Crystal & Symmetry & System & Functional & Remark & Substitutional energy [eV] \\
\hline
intermetallic MgLaAg & P31m & cadmium at the silver position (next to 3 La and 6 Mg), 1 in 9 & PBEsol & - & 0.1 \\
Sn₄ZrS₆Se₄ & P3m1 & tellurium at the sulfur position (site 4 of 6), 1 in 18 & rVV10 & - & 0.8 \\
Zn₅CdS₂Se₄ & P1 & silver at the zinc position (site 5 of 5), 1 in 10 & MS-PBEl & doubtful: it includes the strain energy of another functional's geometry & 1.9 \\
InSc₄C₂S & P6̄m2 & zinc at the indium position, 1 in 4 & MS-B86bl & doubtful: it includes the strain energy of another functional's geometry & 1.0 \\
tantalum selenide TaSe₃ & P2₁/m & copper at the tantalum position (site 2 of 2), 1 in 8 & r²SCAN+rVV10 & - & 3.8 \\
SnZn₄GeO₈ & I4̄m2 & antimony at the zinc position, 1 in 8 & r²SCAN & - & 3.0 \\
MoTiSe₃Te & P3m1 & phosphorus at the selenium position (site 2 of 3), 1 in 12 & r²SCAN+rVV10 & - & 1.2 \\
Ti2Si3C5 & Imm2 & N substituting for C (next to 4 Si), 1 in 25 & MACE-MPA-0 (machine-learned potential) & - & -2.3 \\
intermetallic Nb₂Cr₃Fe & R3̄m & tungsten at the niobium position, 1 in 8 & SOGGA & doubtful: it includes the strain energy of another functional's geometry & 0.3 \\
zirconium titanium nitride Zr₃Ti₂N₅ & C2/m & hafnium at the zirconium position (site 1 of 2), 1 in 15 & r²SCAN & doubtful: two programs disagree under PBEsol & 0.0 \\
Ca₃BPO₃ & P6₃/mmc & germanium at the boron position, 1 in 6 & PBEsol & - & 4.2 \\
wurtz-stannite CdAg₂GeS₄ & - & tin at the germanium position, 1 in 4 & LDA & doubtful: it includes the strain energy of another functional's geometry & 0.0 \\
γ-GaSe & R3m & chromium at the gallium position (site 1 of 2), 1 in 14 & MACE-MPA-0+D3(BJ) (machine-learned potential) & - & 1.9 \\
intermetallic Ta₂Co & I4/mcm & germanium at the tantalum position, 1 in 16 & HSE06 & - & 0.3 \\
Ca2Al2O5 & Ima2 & Zn substituting for Al (6-fold site), 1 in 8 & HSE06 & doubtful: it includes the strain energy of another functional's geometry & 6.7 \\
ScOCl & - & tellurium at the chlorine position in a sheet, 1 in 8 & PBEsol & - & 3.5 \\
Mg6ZnAl & P-6m2 & Hg substituting for Al, 1 in 6 & r²SCAN+SOC & doubtful: it includes the strain energy of another functional's geometry & -0.9 \\
TaZr₂C₂N & P3m1 & boron at the carbon position (next to 3 Ta and 3 Zr), 1 in 8 & SCAN+rVV10 & doubtful: it includes the strain energy of another functional's geometry & 0.5 \\
zirconium zinc nitride Zr₄ZnN₃ & P6₃/mmc & magnesium at the zinc position, 1 in 6 & PBEsol & - & 0.5 \\
Hf₂SSe₃ & - & antimony at the selenium position (site 1 of 3) in a sheet, 1 in 18 & r²SCAN & doubtful & 3.1 \\
yttrium hafnium nitride Y₂HfN₃ & I4/mmm & bismuth at the yttrium position, 1 in 10 & r²SCAN+D3(BJ)-ATM+SOC & - & 6.8 \\
W2C & P-31m & Br substituting for C (site 1 of 2), 1 in 9 & LDA & doubtful: it includes the strain energy of another functional's geometry & 7.3 \\
indium gallium phosphide In₇GaP₈ & Cm & arsenic at the phosphorus position (site 5 of 8), 1 in 16 & r²SCAN+D3(BJ)-ATM & doubtful: it includes the strain energy of another functional's geometry & 0.0 \\
Ti5Ge3 & P63/mcm & Fe substituting for Ge, 1 in 12 & r²SCAN+rVV10 & - & 2.6 \\